DFT results

4H-SiC, Al–F defect pair (Al_Si–F_i), 4H polytype, charge -1, spin 1/2, on the hexagonal site of Si, about C1 symmetry, nucleus: C with 4 Si at 1.88 to 1.89 Å, 2.8 Å from the atom with the most spin
functional: r2SCAN on HSE06 geometries
remark: this charge is never the stable one
atomic spin population (Voronoi partitioning): 0.061 electrons

the gas-phase ligand exchange MoBr4 + SiH(CH3)3 → MoHBr3 + SiBr(CH3)3
functional: transition-state theory with Eckart tunneling on ωB97M-V//ωB97X-D3(BJ)
remark: not checked against measurements
log10 of the fraction of collisions leading to reaction at 100 °C (high-pressure limit): -14.5
log10 of the fraction of collisions leading to reaction at 200 °C (high-pressure limit): -12.6
log10 of the fraction of collisions leading to reaction at 300 °C (high-pressure limit): -11.3
log10 of the fraction of collisions leading to reaction at 400 °C (high-pressure limit): -10.3

Cu (Fm-3m, #225), palladium as a solute on the (100) face, unreconstructed vicinal (9 -1 1) surface, steps along [011], terrace width 11.4 Å, one Pd per 7.6 Å of step length, Pd substituting for a surface-layer Cu atom at the foot of the step
functional: DFT-PBEsol
remark: converged only to about 0.04 eV
work function change relative to the clean surface: 0.06 eV

Ga3≡N• dangling bond near the Al2SiO5/GaN(0001) interface, 1.1 Å into the GaN from interface 2, the N face, (000-1), of GaN against Al2SiO5, total charge 0, reaction: N-H + H′2 → N-H′ + HH′
functional: r2SCAN + harmonic transition-state theory
remark: one path at one site in one model; only H's modes are counted; no tunnelling; not checked against measurements
forward kinetic isotope effect, kH/kD, at 125 °C: 3.4
forward kinetic isotope effect, kH/kD, at 400 °C: 2.5
kH/kD for the reverse reaction at 125 °C: 3.4
kH/kD for the reverse reaction at 400 °C: 2.5